Calculated properties

PtAgCu₂ [R3̄m, No. 166], uniaxially strained by +1.6% along [0001] by DFT-PBE (remark: doubtful) -> elastic strain energy 2.060 meV per atom
fluorite-type CoSi₂ [Fm3̄m, No. 225], (001) plane strained biaxially by -4.5% by GFN1-xTB (tight binding) -> elastic strain energy 23.45 meV per atom, mean in-plane normal stress in the tension-positive convention -5.704 GPa
high quartz (SiO₂), (101̄0) plane strained biaxially by +1.6% by non-SCC DFTB (tight binding) -> elastic strain energy 4.475 meV per atom, mean in-plane normal stress in the tension-positive convention 3.439 GPa
FeCo₄ [C2/m, No. 12], uniaxially strained by +3% along [100] by PET-OMat-S (machine-learned potential) -> elastic strain energy 8.020 meV per atom, stress along the uniaxial loading direction (positive for tension) 7.382 GPa
CuInGeSe₄ [I4̄, No. 82], (001) plane strained biaxially by -1% by DFT-PBEsol -> elastic strain energy 0.671 meV per atom
TiSO5 [Pnma], +1.6% biaxial strain in the (001) plane, other dimensions held by PET-OMAD-S (machine-learned potential) -> elastic strain energy 5.187 meV per atom, mean in-plane normal stress in the tension-positive convention 3.693 GPa
Mo₃P [I4̄2m, No. 121], (001) plane strained biaxially by -1.2% by PET-OMat-S (machine-learned potential) -> elastic strain energy 4.793 meV per atom, mean in-plane normal stress in the tension-positive convention -4.436 GPa
Sr₂TiSnO₆ [I4/m, No. 87], (001) plane strained biaxially by +2.4% by MACE-MPA-0 (machine-learned potential) -> elastic strain energy 11.96 meV per atom, mean in-plane normal stress in the tension-positive convention 5.963 GPa
Ga4TeSe2S [R3m], -0.75% uniaxial strain along [11-20] by PET-MAD-S 1.6+D3(BJ) (machine-learned potential) -> elastic strain energy 0.348 meV per atom, stress along the uniaxial loading direction (positive for tension) -0.631 GPa
Sr₃ZrTi₂O₉ [P3̄m1, No. 164], (112̄0) plane strained biaxially by +0.75% by DFT-PBEsol -> elastic strain energy 1.305 meV per atom, mean in-plane normal stress in the tension-positive convention 2.448 GPa
Fe₂Pt₃Pd₃ [P4mm, No. 99], (001) plane strained biaxially by -1.5% by PET-OMat-S (machine-learned potential) -> elastic strain energy 4.651 meV per atom, mean in-plane normal stress in the tension-positive convention -3.424 GPa
InP, (001) plane strained biaxially by -4.5% by DFT-PBE -> elastic strain energy 31.60 meV per atom, mean in-plane normal stress in the tension-positive convention -4.376 GPa
Sc₅InN₆ [P2/m, No. 10], uniaxial [010] strain of +2%, laterally clamped by DFT-PBE (remark: doubtful) -> elastic strain energy 5.343 meV per atom
ordered In₀.₁₂₅Ga₀.₈₇₅Se₀.₅S₀.₅ [Cm, No. 8], uniaxially strained by -1% along [010] by PBE+D3(BJ) -> elastic strain energy 0.714 meV per atom, stress along the uniaxial loading direction (positive for tension) -0.904 GPa
ordered Ge₀.₇₅Si₀.₂₅ [P3m1, No. 156], +4.5% shear deformation between [0001] and [112̄0] by SCAN -> elastic strain energy 6.509 meV per atom, shear component of the stress tensor 2.121 GPa
Nb₃MoSe₈ [Pmm2, No. 25], (010) plane strained biaxially by +1.5% by DFT-PBE (remark: doubtful: it includes the strain energy of another functional's geometry) -> elastic strain energy 1.053 meV per atom